crystal, symmetry, method, remark, energy of mixing from CaIrGa6 and CaIrAl6 in the P4/mmm structure [meV/atom]
CaIrAl5Ga, P4mm, r2SCAN meta-GGA, doubtful, -81.70